DFT results

With DFT-r2SCAN, we obtain for K$_{4}$Na$_{3}$LiS$_{2}$Se$_{2}$ in Fmm2, #42 a volume of 26.3 Å³ per atom.
With DFT-r2SCAN, we obtain for Ni2AlGe in P4/mmm a volume of 11.9 Å³ per atom.
With DFT-HSE06, we obtain for In$_{2}$BiSbS$_{6}$ in Pmn2$_{1}$, #31 (biaxially strained by -0.75% in the (100) plane) a calculated smallest direct gap of 2.362 eV, an energy relative to the unstrained cell of 0.424 meV/atom and a mean in-plane stress, positive in tension of -0.348 GPa.
With PET-OMAD-S (machine-learned potential), we obtain for Ba2SrAs2 in P-3m1 a lowest optical phonon at the zone centre (negative if imaginary) of 66.91 cm⁻¹.
With DFT-HSE06, we obtain for NiAuAgIn in I$\bar{4}$m2, #119 a bulk modulus of 123 GPa.
Calculations on K$_{6}$AgAuO$_{2}$ in P$\bar{6}$m2, #187 with AM05 (remark: without LO-TO splitting) yield a highest zone-center phonon of 377 cm⁻¹.
Calculations on Hf$_{3}$Si in Pm$\bar{3}$m, #221 with DFT-PBEsol yield a mean Fermi velocity of 3.644 10⁵ m/s, a Drude plasma energy (mean over directions) of 4.580 eV and a resistivity times mean free path, ρλ (mean over directions) of 11.16 10⁻¹⁶ Ω m².
Calculations on LiMn$_{2}$IO$_{6}$ in R3, #146 with DFT-r2SCAN (remark: doubtful) yield an electron effective mass of 2.10 electron masses.
With DFT-HSE06, we obtain for Hg$_{3}$ZnSTe$_{3}$ in R3m, #160 a formation energy of -0.35 eV per atom.
With RPA@r2SCAN, we obtain for Ta$_{2}$Ge in I4/mmm, #139 a formation energy of -0.20 eV per atom.
With PET-OMat-S (machine-learned potential), we obtain for VNi6Cd in P4/mmm a lowest optical phonon at the zone centre (negative if imaginary) of 106.2 cm⁻¹.
Calculations on ZrAuIn$_{2}$ in P4/mmm, #123 with DFT-HSE06 yield an elastic constant C13 of 77.19 GPa, an elastic constant C33 of 163.8 GPa, an elastic constant C44 of 57.09 GPa, a Poisson's ratio (Hill average) of 0.300, a longitudinal speed of sound in a polycrystal of 4.052 km/s and a transverse speed of sound in a polycrystal of 2.164 km/s.
When Ga0.8In0.2As (alloy, F-43m) is measured, the band gap is 1.13 eV (film, 300 K, direct, epitaxial single crystal on (100) GaAs, n = 1e17 to 1e18 cm-3, electroreflectance). With HISS+SOC, we obtain for InGa$_{4}$As$_{5}$ in I$\bar{4}$, #82 a calculated band gap of 1.34 eV.
With rVV10, we obtain for GeCl$_{4}$ in I$\bar{4}$2m, #121 a calculated band gap of 3.44 eV.
Calculations on TiInSn in Cmcm, #63 with r2SCAN+SOC yield a formation energy of -0.18 eV per atom.
Calculations on Pd$_{2}$In$_{3}$ in P$\bar{3}$m1, #164 (biaxially strained by -0.8% in the (0001) plane) with HSE03 yield a calculated band gap of 0.00 eV.